Within DFT (r2SCAN), tetragonal Mg12In3Sn (space group P4/mmm) is found to have a Sn 5p electron count per atom (filled states) of 4.2 and an occupied Sn 5p band center relative to the Fermi level of -2.75 eV.
Within DFT (r2SCAN), CrMn4Co10Ga5 (space group R-3m) is found to have a Cr 3d electron count per atom (filled states) of 5.1, an occupied Cr 3d band center relative to the Fermi level of -1.87 eV, a Mn 3d electron count per atom (filled states) of 5.7, an occupied Mn 3d band center relative to the Fermi level of -2.28 eV, a Co 3d electron count per atom (filled states) of 7.9 and an occupied Co 3d band center relative to the Fermi level of -1.77 eV.
triclinic Co2Fe3P6TeO24 (space group P1) was studied in r²SCAN+U, where its Te 5s electron count per atom (filled states) equals 1.3, its occupied Te 5s band centre relative to the VBM equals -9.68 eV, its Te 5p electron count per atom (filled states) equals 1.6, its occupied Te 5p band centre relative to the VBM equals -7.58 eV, its O 2p electron count per atom (filled states) equals 5.0 and its occupied O 2p band centre relative to the VBM equals -3.81 eV.
RbF (space group Pm-3m) was studied in DFT (r2SCAN), where its Rb 4p electron count per atom (filled states) equals 6.0, its occupied Rb 4p band centre relative to the VBM equals -7.81 eV, its F 2p electron count per atom (filled states) equals 5.9 and its occupied F 2p band centre relative to the VBM equals -0.38 eV.
Within r²SCAN+U, monoclinic YWO4 (space group C2) is found to have an Y 4d electron count per atom (filled states) of 1.1, an occupied Y 4d band centre relative to the VBM of -5.45 eV, a W 5d electron count per atom (filled states) of 3.3, an occupied W 5d band centre relative to the VBM of -5.77 eV, an O 2p electron count per atom (filled states) of 4.9 and an occupied O 2p band centre relative to the VBM of -5.01 eV.
Sr6SnO8 (space group Fm-3m) was studied in DFT (r2SCAN), where its Sn 5s electron count per atom (filled states) equals 0.8, its occupied Sn 5s band centre relative to the VBM equals -5.11 eV, its Sn 5p electron count per atom (filled states) equals 1.0, its occupied Sn 5p band centre relative to the VBM equals -2.58 eV, its O 2p electron count per atom (filled states) equals 5.3 and its occupied O 2p band centre relative to the VBM equals -0.91 eV.
tetragonal La2Sn5Ge (space group I4mm) was studied in DFT (r2SCAN), where its Sn 5p electron count per atom (filled states) equals 2.4, its occupied Sn 5p band center relative to the Fermi level equals -2.83 eV, its Ge 4s electron count per atom (filled states) equals 1.6, its occupied Ge 4s band center relative to the Fermi level equals -8.08 eV, its Ge 4p electron count per atom (filled states) equals 2.5 and its occupied Ge 4p band center relative to the Fermi level equals -2.66 eV.
orthorhombic Y3Pt2Ga9 (space group Immm) was studied in DFT (r2SCAN), where its Ga 4p electron count per atom (filled states) equals 2.2 and its occupied Ga 4p band center relative to the Fermi level equals -3.70 eV.